We ran r²SCAN on PaInO4 in P2_12_12, no. 18 and found that its electronic permittivity by r2SCAN is 4.62.
When Ba4Bi2Te in I-42d is calculated with r²SCAN, the electronic permittivity by r2SCAN is 8.87.
When Al2Si2O7 in C2/m, no. 12 is calculated with r²SCAN, the electronic permittivity by r2SCAN is 2.89.
When BaSr5Zr6B12O36 in C2, no. 5 is calculated with r²SCAN, the electronic permittivity by r2SCAN is 3.21.
When P4O10 in I-43m is calculated with r²SCAN, the electronic permittivity by r2SCAN is 1.97.
When Li3As in P63/mmc is calculated with r²SCAN, the electronic permittivity by r2SCAN is 6.53.
When CdCuAgGeSe4 in I-4, no. 82 is calculated with r²SCAN, the electronic permittivity by r2SCAN is 11.52.
We ran r²SCAN on ilmenite-type magnesium metastannate in R-3, no. 148 and found that its electronic permittivity by r2SCAN is 3.54.